compound  case  theory  remark  ligand uptake energy (negative = exothermic) [eV]
(111) CdF2 surface  reaction CdI* + F* + SiI4(g) → CdI2* + SiFI3(g) at a top Cd atom (originally bonded to 7 F), 1.50 nm² cell  r²SCAN+rVV10  not checked against measurements; a state may be metastable  -1.63
fluorinated α-Al2O3(0001) with 10.2×10¹⁴ F/cm²  reaction Al* + F* + iPrOH(g) → Al(OiPr)* + HF(g) at a top Al atom (originally bonded to 3 F and 3 O), in a rebuilt form of the surface, 1.37 nm² cell  HSE06-D3(BJ)//r²SCAN+rVV10  not checked against measurements; the surface has many rebuilt forms, and lower ones may exist  -0.79
(010) YF3 with one additional YF3 unit  reaction Y* + F* + Hhfac(g) → Y(hfac)* + HF(g) at the added Y atom (originally bonded to 6 F), 1.66 nm² cell  RPBE//r²SCAN+rVV10  not checked against measurements  -0.02
fluorinated monoclinic HfO2(-111) surface at a F coverage of 18.3 nm⁻²  reaction Hf(OCH3)* + F* + CH3OH(g) → Hf(OCH3)2* + HF(g) at a top Hf atom (originally bonded to 6 F; already out on the surface, 6.3 Å from its lattice site), in a rebuilt form of the surface, 1.31 nm² cell  rev-vdW-DF2//r²SCAN+rVV10  not checked against measurements; includes a rearrangement of the surface; the surface has many rebuilt forms, and lower ones may exist; the surface is metastable, as it has a lower form  0.20